crystal; symmetry; case; theory; result; observed
Ir2FeAl; P4/mmm; -; DFT-r2SCAN; "volumetric mass density 14.36 g/cm^3; E_coh per atom 6.23 eV atom⁻¹; density of states at the Fermi level 0.27 per eV per atom"; -
TcMn2Os; P4/mmm, no. 123; -; DFT-r2SCAN; "volumetric mass density 12.16 g/cm^3; E_coh per atom 5.25 eV atom⁻¹; density of states at the Fermi level 0.70 per eV per atom"; -
ordered ScSn0.5Ge0.5; P2_1/m, no. 11; -; DFT-r2SCAN; "volumetric mass density 5.45 g/cm^3; energy relative to competing phases 40 meV per atom; E_coh per atom 4.55 eV atom⁻¹; density of states at the Fermi level 0.48 per eV per atom"; -
Na2OsF7; P-3, no. 147; -; DFT-r2SCAN; "volumetric mass density 3.81 g/cm^3; energy relative to competing phases 36 meV per atom; E_coh per atom 4.08 eV atom⁻¹"; -
CuTa2Se4; F-43m, no. 216; -; r²SCAN+rVV10; "volumetric mass density 8.42 g/cm^3; E_coh per atom 5.19 eV atom⁻¹; density of states at the Fermi level 0.223 per eV per atom"; -
MgScVS4; Cm, no. 8; -; r²SCAN+rVV10; "volumetric mass density 3.09 g/cm^3; E_coh per atom 4.96 eV atom⁻¹"; -
Mn3GaC; Pm-3m, no. 221; -; DFT-r2SCAN; "volumetric mass density 6.50 g/cm^3; energy relative to competing phases -5 meV per atom; E_coh per atom 4.19 eV atom⁻¹; density of states at the Fermi level 0.46 per eV per atom"; -
CuBi; P21/c; -; DFT (LDA); "volumetric mass density 10.12 g/cm^3; energy relative to competing phases 22 meV per atom; density of states at the Fermi level 0.24 per eV per atom"; -
CuWO3; Cmmm, no. 65; ISPIN = 1; DFT-r2SCAN; "volumetric mass density 7.08 g/cm^3; E_coh per atom 5.84 eV atom⁻¹; density of states at the Fermi level 0.105 per eV per atom"; -
Ti3Mo2C3N2; R-3m, no. 166; -; DFT-r2SCAN; "volumetric mass density 6.71 g/cm^3; energy relative to competing phases 0 meV per atom; E_coh per atom 6.84 eV atom⁻¹; density of states at the Fermi level 0.24 per eV per atom"; -
MoMn2C; C2/c, no. 15; -; DFT-r2SCAN; "volumetric mass density 7.47 g/cm^3; E_coh per atom 4.92 eV atom⁻¹; density of states at the Fermi level 0.652 per eV per atom"; -
CrRuAl3; P4mm, no. 99; -; DFT-r2SCAN; "volumetric mass density 5.52 g/cm^3; energy relative to competing phases 18 meV per atom; E_coh per atom 4.65 eV atom⁻¹; density of states at the Fermi level 0.16 per eV per atom"; -
CuGe3; P-3m1, no. 164; -; DFT-r2SCAN; "volumetric mass density 5.89 g/cm^3; energy relative to competing phases 22 meV per atom; E_coh per atom 3.86 eV atom⁻¹; density of states at the Fermi level 0.10 per eV per atom"; -
Ni2FeAlV2O8; C2/m, no. 12; -; r²SCAN+U; volumetric mass density 4.97 g/cm^3; -
Ca2Y2O5; P-3; -; DFT-r2SCAN; "volumetric mass density 4.29 g/cm^3; energy relative to competing phases 84 meV per atom; E_coh per atom 6.45 eV atom⁻¹"; -
Ni3AgAs3; Pm, no. 6; -; r²SCAN+rVV10; "volumetric mass density 8.27 g/cm^3; energy relative to competing phases 44 meV per atom; E_coh per atom 4.10 eV atom⁻¹; density of states at the Fermi level 0.43 per eV per atom"; -
Mn2Co12P7; P21/m; -; DFT-r2SCAN; "volumetric mass density 7.41 g/cm^3; energy relative to competing phases -1 meV per atom; E_coh per atom 4.65 eV atom⁻¹; density of states at the Fermi level 0.21 per eV per atom"; -
CrVF7; C222_1, no. 20; -; r²SCAN+U+rVV10; "volumetric mass density 3.89 g/cm^3; energy relative to competing phases 27 meV per atom"; -
SrSc3As3; C2/m, no. 12; -; DFT-r2SCAN; "volumetric mass density 4.48 g/cm^3; energy relative to competing phases 33 meV per atom; E_coh per atom 4.59 eV atom⁻¹; density of states at the Fermi level 0.51 per eV per atom"; -
TaSiAs; P4/nmm; -; DFT-r2SCAN; "volumetric mass density 9.77 g/cm^3; energy relative to competing phases -48 meV per atom; E_coh per atom 5.71 eV atom⁻¹; density of states at the Fermi level 0.24 per eV per atom"; -
Ti2O3; C2, no. 5; -; r²SCAN+U; volumetric mass density 4.41 g/cm^3; Ti2O3 (hexagonal, R-3c): density 4.6 g/cm³ (theoretical density)
FeO; P2_1/c, no. 14; -; r²SCAN+U; volumetric mass density 5.09 g/cm^3; FeO (B1, Fm-3m): density 5.745 g/cm³
Au2TaF3; P1, no. 1; -; DFT-r2SCAN; "volumetric mass density 10.98 g/cm^3; energy relative to competing phases 56 meV per atom; E_coh per atom 4.95 eV atom⁻¹; density of states at the Fermi level 0.22 per eV per atom"; -
Cr2SiO4; Fddd, no. 70; -; r²SCAN+U; "volumetric mass density 4.23 g/cm^3; energy relative to competing phases 90 meV per atom"; -